When the (110) face of gallium(III) sulfide (Ga2S3) [Imm2] (13.7 Å thin film) is calculated with PBE, the computed bandgap is 2.35 eV. In the lab, bulk Ga2S3 (Cc) shows a band gap of 2.8 eV.
When the (010) surface of AlTaN2O [Cc] (12.2 Å film) is calculated with B3LYP, the computed minimum direct band gap is 2.745 eV.
When the (001) surface of cotunnite-type ZrO2 [Pnma] (9.7 Å film) is calculated with PBE0@PBE, the conduction band minimum below the vacuum level is 2.94 eV. In the lab, ZrO2 (phase not stated) shows an electron affinity of 2.5 eV.
When Lu substituting for Sc in ScSbO4 [I-4] (1 in 8) is calculated with PBE (remark: doubtful: it includes the strain energy of another functional's geometry), the energy of substitution is 0.03 eV.
When the point defect Li(Sb)^{0} in Pd2LiSb [Fm-3m] (calculated in a cell of 32 atoms) is calculated with PBEsol, the DOS near EF (about ±0.4 eV) is 0.420 states/eV per atom.
We ran PBE on the (110) surface of KTlI2 [P4/mmm] (6.1 Å film) and found that its average nearest-neighbor distance is 3.497 angstrom, its z_max − z_min of the slab's atomic positions is 3.059 angstrom and its separation of the closest pair of atoms is 3.448 angstrom.
When the point defect V(O)^{0} (site 2 of 4) in scandium tantalate (ScTaO4) [Pc] (calculated in a cell of 24 atoms) is calculated with PBEsol, the computed largest Eg near the Fermi energy is 2.203 eV and the computed ε(lowest unoccupied) − ε(highest occupied) is 0.635 eV.
When a nanosheet of ZrHf2Se6 [C2/m] (layer count 2) is calculated with PBE+D3(BJ), the computed bandgap is 0.34 eV.
We ran PET-OMat-S (machine-learned potential) on the point defect Cd(Al) (site 2 of 3) in AlGaN2 [Cm] (substituted fraction x = 1/9) and found that its energy of substitution is 5.13 eV.
We ran PBE on Sc2CSe [R-3m] and found that its average volume per atom is 16.3 A^3/atom.
We ran PBEsol on the point defect Zn(Fe) in awaruite (FeNi3) (Zn doping level: 12.5%) and found that its DOS near EF (about ±0.4 eV) is 0.840 states/eV per atom, its near-EF spin polarization is -53.72 %, its total magnetic moment per cell is 33.44 μ_B and its maximum spin magnetic moment on a single atom is 2.815 μ_B.
We ran PET-OMAD-S+D3(BJ) (machine-learned potential) on a sheet of WMoS2Se2 [Cm] (2 layers) and found that its cleavage energy Ecl is 0.90 J/m^2.
We ran PBE on the (11-20) face of AgCo [P-6m2] (8.0 Å thin film) and found that its DOS near EF (about ±0.2 eV) is 1.029 states/eV per atom, its near-EF spin polarization is -66.60 % and its maximum spin magnetic moment on a single atom is 1.810 μ_B.
We ran PBEsol on the (110) surface of Cs2PtH3F3 [Fmm2] (12.4 Å film) and found that its conduction band minimum below the vacuum level is 2.99 eV.
We ran r2SCAN on the point defect V(O)^{0} in CdZnC2O6 [R-3] (40-atom supercell, elemental reference states) and found that its formation energy E_f is 4.55 eV.
We ran PBE on the point defect In(Sn) in SnTiO4 [I-4m2] (substituted fraction x = 1/5) and found that its unit-cell parameter a is 3.897 angstrom, its c lattice constant is 10.44 angstrom, its average bond length at the dopant site (6 nearest neighbors) is 2.173 angstrom and its atomic volume change ΔΩ/Ω0 is 1.075 %.